Simulation summary

BaGa2Se4 [I422] | PBE | ΔEf -1.09 eV/atom
Cs2BeTiS4 [Fddd] | PBE | ΔEf -1.35 eV/atom
KMo3Se3 [P63/m] | r2SCAN | ΔEf -0.84 eV/atom
RbEuBr3 [Pnma] | r2SCAN+rVV10 | ΔEf -2.19 eV/atom
Pd2InBi2 [I4/mmm] | r2SCAN | ΔEf -0.34 eV/atom
Mn5ZrSi8O24 [C222] | r2SCAN+U+rVV10 | ΔEf -2.83 eV/atom
Cs5Nb2S4Br9 [Immm] | PBE | ΔEf -1.36 eV/atom
Ca2Ge2Si [I41/amd] | r2SCAN | ΔEf -0.54 eV/atom
Ce3Ga2B12 [I41/amd] | r2SCAN | ΔEf -0.60 eV/atom
Ac2CuTiO6 [P21/c] | r2SCAN+U | ΔEf -3.13 eV/atom
HfVO3(AsO4) [R3] | r2SCAN | ΔEf -2.49 eV/atom
RbHfO2F [Pmma] | r2SCAN+rVV10 | ΔEf -3.45 eV/atom
V3SiB4 [P-6m2] | r2SCAN | ΔEf -0.72 eV/atom
La2Co2O5 [Ima2] | HSE06 | ΔEf -2.58 eV/atom
BaAgAs [P-6m2] | r2SCAN | ΔEf -0.92 eV/atom
Rb5AuSn4 [I-4] | r2SCAN | ΔEf -0.33 eV/atom
AgIn5Se8 [P-42m] | r2SCAN | ΔEf -0.65 eV/atom
ScFe [Pm-3m] | PBE | ΔEf -0.02 eV/atom
LiTi4CuAs2 [I4/mcm] | r2SCAN | ΔEf -0.64 eV/atom
pyrochlore Cd2Ru2O7 | r2SCAN | ΔEf -1.21 eV/atom
CdI2-type iron(II) bromide [P-3m1] | r2SCAN+rVV10 | ΔEf -0.70 eV/atom [observed: formation enthalpy = -0.863 eV/atom (298 K)]
Ba2LuUO6 [Fm-3m] | r2SCAN+U | ΔEf -3.60 eV/atom
LaTa3O6 [Immm] | r2SCAN | ΔEf -2.88 eV/atom
CaFe2PtO6 [R3] | r2SCAN | ΔEf -1.66 eV/atom
CsTlO2 [R-3m] | r2SCANh | ΔEf -1.01 eV/atom
Ta2N3 [P-4m2] | PBE | ΔEf -1.03 eV/atom
Zr3Ti2Zn3 [P63/mcm] | r2SCAN | ΔEf -0.20 eV/atom
AgI (silver iodide) [P42/ncm] | r2SCAN+D4 | ΔEf -0.20 eV/atom [observed: AgI (phase not stated): formation enthalpy = -61.84 kJ/mol (298 K)]
AgAlSnS4 [Imma] | r2SCAN | ΔEf -0.71 eV/atom
Na7Cu4P4 [Pm] | r2SCAN | ΔEf -0.40 eV/atom
LaRh2Pt3 [P6/mmm] | r2SCAN | ΔEf -0.65 eV/atom
Li3SCl [R3c] | r2SCAN | ΔEf -1.65 eV/atom